Calculated properties

compound  symmetry  system  theory  remark  result
CaGa<sub>3</sub>LaS<sub>7</sub>  P2<sub>1</sub>, No. 4  Si<sub>Ga</sub>, 2a site at (0.45, 0.5, 0.9)  HSE  -  transition level above valence band (+1/-1) 2.65 eV; transition level below conduction band (+1/-1) 0.68 eV
tin(IV) sulfite  P2<sub>1</sub>/c, No. 14  V<sub>O</sub>, atomic position 4e: 0.27, 0.16, 0.21  r2SCAN with HSE06 band edges  -  transition level above valence band (+2/+1) 0.94 eV; transition level below conduction band (+2/+1) 3.44 eV; transition level above valence band (+1/0) 1.79 eV; transition level below conduction band (+1/0) 2.59 eV; transition level above valence band (0/-1) 3.11 eV; transition level below conduction band (0/-1) 1.26 eV
Cd<sub>2</sub>GeP<sub>4</sub>Si  I-4, No. 82  Ge<sub>Si</sub>, growth conditions most conducive to defect formation  r2SCAN with HSE06 band edges  -  formation energy with Fermi level at valence band top (charge +2) 1.02 eV; formation energy with Fermi level at valence band top (charge +1) 0.42 eV; formation energy with Fermi level at valence band top (charge 0) 0.04 eV; formation energy with Fermi level at valence band top (charge -2) 5.06 eV
tellurium dioxide  C2, No. 5  (100)-oriented surface, O termination above Te, from the bulk band edges  HSE  -  electron affinity 2.7 eV
MgZr2Ti  P4/mmm  (001) surface, ending in Mg over Zr  r²SCAN  -  work function 3.5 eV
Sb<sub>3</sub>ZnZr<sub>5</sub>  P6<sub>3</sub>/mcm, No. 193  (0001)-oriented surface, Zr (out of Zr<sub>2</sub>Zn) termination above Zr<sub>3</sub>Sb<sub>3</sub>  r²SCAN  -  work function 3.2 eV
As<sub>4</sub>SiSnZn<sub>2</sub>  I-4, No. 82  V<sub>Sn</sub>  HSE  further charges may be stable  transition level above valence band (+2/+1) 0.39 eV; transition level below conduction band (+2/+1) 0.97 eV; transition level above valence band (+1/0) 0.50 eV; transition level below conduction band (+1/0) 0.86 eV; transition level above valence band (0/-3) 1.17 eV; transition level below conduction band (0/-3) 0.20 eV
TaSb2  C2/m  (20-1) surface, ending in Sb over Sb and Ta  r²SCAN  -  tensile surface stress averaged over directions 1.6 N/m
iridium(III) sulfide  Pbcn, No. 60  Cu<sub>i</sub>, growth conditions most conducive to defect formation  r2SCAN with HSE06 band edges  -  formation energy with Fermi level at valence band top (charge +1) 1.77 eV; formation energy with Fermi level at valence band top (charge 0) 3.49 eV
diamond-cubic germanium  Fd-3m, No. 227  I<sub>Ge</sub>  r2SCAN with HSE06 band edges  further charges may be stable  unpaired electrons (charge +2) 1; unpaired electrons (charge +1) 0.00; unpaired electrons (charge 0) 1; unpaired electrons (charge -2) 1
InS  Pnnm  (010) surface, ending in S over In, from the bulk band edges  r²SCAN  -  electron affinity 5.0 eV
Nb<sub>9</sub>O<sub>25</sub>V  I-4, No. 82  v<sub>Nb</sub>, 8g (0.12, 0.68, 0.99)  r2SCAN with HSE06 band edges  By its imaginary polar vibration the perfect crystal would distort at 0 K, and these numbers are for the undistorted form  transition level above valence band (+2/-1) 1.49 eV; transition level below conduction band (+2/-1) 2.02 eV; transition level above valence band (-1/-5) 2.08 eV; transition level below conduction band (-1/-5) 1.43 eV